Simulation summary

Within HSE06 on r2SCAN geometries, the recoil ejection of F from the surface of Si(100)-(2×1), with one H on each dimer atom, then modified (added HF: 2.5 per nm²) (kick along the outward normal to the F atom, which has 1 F-Si bond to the surface and is outermost, 1.18 nm² cell at 0 K) (remark: the same calculation in r2SCAN missed its lab check on differences between elements' cohesive energies) is found to have a neutral F removal energy at frozen geometry of 6.50 eV. The recoil ejection of O from the surface of hydroxylated anatase TiO2(001), with 4.7 terminal OH per nm² (kick along the outward normal to the O atom, which has 2 O-Ti bonds to the surface and lies 1.62 Å below the highest atom, 1.28 nm² cell at 0 K) was studied in HSE06 on r2SCAN geometries (remark: not checked against measurements), where its neutral O removal energy at frozen geometry equals 8.34 eV. The recoil ejection of HfCl from the surface of initially bare monoclinic HfO2(-111), then modified (added HCl: 3.1 per nm²) (kick along the outward normal to the group HfCl as a whole, which has 5 Hf-O bonds to the surface and whose Hf lies 2.47 Å below the highest atom, 1.31 nm² cell at 0 K) was studied in r2SCAN+rVV10 on r2SCAN geometries (remark: not checked against measurements), where its unrelaxed removal energy of neutral HfCl (all atoms fixed) equals 20.60 eV. Within r2SCAN, the recoil ejection of SiO2 from the surface of Si₀.₅Ge₀.₅ (100) (2×1) dimer-reconstructed surface, one H per dimer atom, with 1.6 extra O/nm² (kick along the outward normal to the group SiO2 as a whole with ligands that it shared with its neighbours, which has 1 Si-Si, 1 Si-Ge and 2 O-Si bonds to the surface and whose Si lies 2.70 Å below the highest atom, 1.22 nm² cell at 0 K) (remark: not checked against measurements) is found to have an unrelaxed removal energy of neutral SiO₂ (all atoms fixed) of 11.62 eV.